DFT results

We ran DFT-PBEsol on PdCoGaAl [P4mm, #99] (at 4 GPa) and found that its relative volume variation is -2.090 %.
We ran PBE+D3(BJ) on In2SSe2 [P3m1, #156] (at 3 GPa) and found that its relative volume variation is -6.995 %.
When PbSrSn2O6 [P-6m2] (at 1.5 GPa) is calculated with DFT-r2SCAN, the relative volume variation is -1.793 %.
We ran DFT-r2SCAN on CuCdGaO3 [P3m1] (at 12 GPa) and found that its relative volume variation is -6.666 %.
When palladium ditelluride [P-3m1, #164] (at 3 GPa) is calculated with DFT-r2SCAN, the relative volume variation is -4.836 %.
When ZnIn2SnO6 [P-6m2] (at 4.5 GPa) is calculated with DFT-PBE, the relative volume variation is -3.021 %.
We ran DFT-PBEsol on MoSi2-type Au2Al (at 12 GPa) and found that its relative volume variation is -6.332 %.
We ran DFT-PBE on Rb3Na2Br5 [I4/mmm, #139] (at 2 GPa) and found that its relative volume variation is -11.01 %.
We ran DFT-r2SCAN on RuMo2Si6 [P-3m1, #164] (at 6 GPa) and found that its relative volume variation is -3.197 %.
When ScGa3Al2N6 [P3m1, #156] (at 2 GPa) is calculated with DFT-PBE, the relative volume variation is -1.141 %.
We ran rev-vdW-DF2 on InBNAs [P3m1, #156] (at 0.5 GPa) and found that its relative volume variation is -1.041 %.
We ran DFT-PBE on GaAlP2 [P3m1] (at 1.5 GPa) and found that its relative volume variation is -1.794 %.
We ran rev-vdW-DF2 on PdMoTe4 [P-3m1] (at 1 GPa) and found that its relative volume variation is -1.968 %.
We ran DFT-PBE on Zn3Ge3P4F4 [Imm2] (at 1.5 GPa) and found that its relative volume variation is -4.870 %.
When ZrWO2 [P-6, #174] (at 8 GPa) is calculated with DFT-PBE, the relative volume variation is -3.443 %.
When Mg3ZnO4 [P4/mmm, #123] (at 5 GPa) is calculated with DFT-PBEsol, the relative volume variation is -2.778 %.